Computed values

crystal, system, functional, longest Si bond length in the first coordination shell [Å], ε_zz (z normal to the (100) plane) [%]
orthorhombic SiSe₂, under biaxial strain of +1% in the (100) plane, r²SCAN+D3(BJ), 2.284, -0.648